{"compound": "wz-Zn0.67Mg0.33O with Ga and compensating vacancies on 4.17% and 2.08% of the cation lattice sites, respectively", "system": "0 GPa, one Zn29Mg16Ga2O48 quasirandom supercell, spatially uniform +P to −P switching through P6_3/mmc", "method": "r2SCAN+rVV10", "spontaneous polarization (half the charge switched along c) [μC/cm²]": 81.3, "mean travel of the anions relative to the cations [Å]": 1.181, "effective charge of an anion over its travel [e]": -2.01}
{"compound": "Ga-Y co-doped wurtzite AlN with 16.7% Ga and 16.7% Y on the cation sites", "system": "0 GPa, one Al32Ga8Y8N48 quasirandom supercell, spatially uniform +P to −P switching through P6_3/mmc", "method": "r2SCAN+rVV10", "spontaneous polarization (half the charge switched along c) [μC/cm²]": 120.6, "mean travel of the anions relative to the cations [Å]": 1.169, "effective charge of an anion over its travel [e]": -2.98}